First-principles data

At the r2SCAN+rVV10 level, W2Mo2SSe7 (P3m1) (+1% biaxial strain in the (0001) plane) shows a directionally averaged hole effective mass (harmonic mean) of 1.049 m0, an E_strained − E_unstrained of 2.814 meV atom⁻¹ and a half-trace of the in-plane stress tensor (compression negative) of 2.297 GPa.
According to evGW0@r2SCAN, triclinic KPH (P1, #1) (+1.5% uniaxial deformation along [100]) has a computed minimum direct band gap of 4.150 eV.
At the PBEsol+D3(BJ) level, monoclinic Mg₂PbZnTe₄ (Pm, #6) shows a computed minimum direct band gap of 1.446 eV.
At the r²SCAN level, trigonal Sc₃Ni₂Cu (P3̄m1, #164) (-2.4% equibiaxial strain in (0001)) shows a cell parameter a of 4.382 Å, a c-axis lattice parameter of 11.27 Å, a ρ_calc of 5.596 g/cc, an average distance from each atom to its closest neighbor of 2.693 Å, a shortest bond length from Cu to its first coordination sphere of 2.695 Å and a distance from copper to the furthest atom in its first coordination sphere of 2.858 Å.
At the PET-MAD-S 1.6 (machine-learned potential) level, orthorhombic ordered NbSn₁.₅Ge₀.₅ (Fdd2, #43) shows a polycrystalline shear modulus in the Voigt-Reuss-Hill approximation of 26.59 GPa, an isotropic Young's modulus in the Voigt–Reuss–Hill (VRH) scheme of 73.55 GPa, a VRH Poisson's ratio of 0.383, a polycrystalline longitudinal sound velocity of 4.195 km s⁻¹, a polycrystalline shear wave velocity of 1.826 km s⁻¹ and an elastic Debye temperature θD of 221.4 K.
At the GGA-PBEsol level, rhombohedral AuBr₃ (R3̄m, #166) shows an average DOS within approximately ±0.2 eV of the Fermi level of 0.453 states/eV per atom and an avg. Fermi velocity vF of 2.446 10⁵ m/s.
According to r²SCAN, trigonal CaBi₂O₆ (P3̄1m, #162) has a volume per atom of 14.8 Å3/atom.
At the PET-OMAD-S (machine-learned potential) level, monoclinic K₂PbCl₄ (C2/m, #12) (-1.6% equibiaxial strain in (001)) shows a volume per atom of 30.1 Å3/atom.
According to rVV10, triclinic C₂₄H₁₅F₆O₈PS₈ (P1̄, #2) (remark: doubtful: the gap is so narrow that the bands may be crossed or inverted) has a computed VBM–CBM gap of 0.08 eV.
According to GGA-PBEsol, rhombohedral LaCsSe₂ (R3̄m, #166) has a ρ_calc of 5.111 g/cc, an average distance from each atom to its closest neighbor of 3.154 Å, a cell parameter a of 4.429 Å, a c-axis lattice parameter of 24.66 Å and an average of the 6 shortest interatomic distances from the La site of 3.007 Å.
According to GGA-PBEsol, monoclinic ScTaCoSi₂ (C2/m, #12) has a formation energy from the elements of -0.78 eV/atom.
According to r²SCAN, orthorhombic PdAgCuO₄ (Imma, #74) has a distance from copper to the furthest atom in its first coordination sphere of 1.913 Å.
According to HSE06+D3(BJ), trigonal Ga₅Al₃Se₅S₃ (P3m1, #156) (under 4.5 GPa) has a computed minimum direct band gap of 2.457 eV.
At the r2SCAN+SOC level, hexagonal Zr₃NbMg₂C₂ (P6̄m2, #187) shows a formation energy from the elements of -0.51 eV/atom.
According to revTPSS, tetragonal Ta₅Ir₄Pd (P4/mmm, #123) has a computed VBM–CBM gap of 0.00 eV.
According to r²SCAN, trigonal Ba₃FeSn₂O₉ (P3̄m1, #164) (-1.6% uniaxial deformation along [112̄0]) has a mean transverse normal strain of 0.535 %.
According to SCAN+rVV10, monoclinic GeSbTe₃ (P2₁/m, #11) ([010]–[100] shear strain: +0.75%) (remark: doubtful) has an average DOS within approximately ±0.2 eV of the Fermi level of 0.547 states/eV per atom.
According to PET-MAD-S 1.6+D3(BJ) (machine-learned potential), monoclinic In₄S₂Se₃Te (Pm, #6) has a formation energy from the elements of -0.66 eV/atom.
According to HSE06+D3(BJ), monoclinic GeTe₂ (P2₁/c, #14) has a computed minimum direct band gap of 0.949 eV.
According to r²SCAN, orthorhombic RuCo₂NiIrAl₅ (Amm2, #38) (remark: doubtful: the cells may be in different spin or electronic states, so their differences needn't come from the stated change) has an average DOS within approximately ±0.2 eV of the Fermi level of 0.285 states/eV per atom.
According to HSE06, monoclinic MgVF₆ (C2/m, #12) (-2% equibiaxial strain in (100)) has a computed VBM–CBM gap of 2.89 eV.
At the HSE06 level, orthorhombic ordered Cd₀.₇₅Hg₀.₂₅Te (Fmm2, #42) (-0.75% uniaxial deformation along [110]) shows a cell parameter a of 9.279 Å, a length of lattice vector b of 9.205 Å, a c-axis lattice parameter of 13.21 Å, a ρ_calc of 6.173 g/cc, an average distance from each atom to its closest neighbor of 2.838 Å and a shortest bond length from Cd to its first coordination sphere of 2.837 Å.
At the SCAN level, trigonal In₂AlP₂Sb (P3̄m1, #164) (remark: doubtful: it includes the strain energy of another functional's geometry) shows a formation energy from the elements of -0.12 eV/atom.
At the rSCAN level, monoclinic PbHgSSe (P2/m, #10) shows an average DOS within approximately ±0.2 eV of the Fermi level of 0.208 states/eV per atom.
At the LDA level, Sc2SeTe2 (R-3m) shows a formation energy from the elements of -1.36 eV/atom.
According to WC, monoclinic YAlN₂ (C2/m, #12) has a directionally averaged hole effective mass (harmonic mean) of 0.377 m0.
At the HSE06 level, monoclinic Rb₂Ag₂HfTe₄ (C2/m, #12) shows a computed VBM–CBM gap of 0.45 eV.
According to r²SCAN, monoclinic KAlSeTe (Cc, #9) has a volume per atom of 32.5 Å3/atom.
According to GGA-PBEsol, tetragonal LuScSi (I4/mmm, #139) has a cell parameter a of 4.107 Å, a c-axis lattice parameter of 14.97 Å, a ρ_calc of 6.523 g/cc and an average distance from each atom to its closest neighbor of 2.850 Å.
At the GGA-PBEsol level, Ag2ZnSiSe2Te2 (C2) shows an average of the 4 shortest interatomic distances from the Ag site of 2.657 Å.
At the MACE-MPA-0 (machine-learned potential) level, orthorhombic Pb₂PdO₃ (Immm, #71) (remark: without LO-TO splitting) shows a highest Γ-point phonon frequency of 497 cm-1.
According to r²SCAN, tetragonal copper nitroprusside (FeCuC₅N₆O) has a net magnetic moment μ of 0.07 μ_B/atom.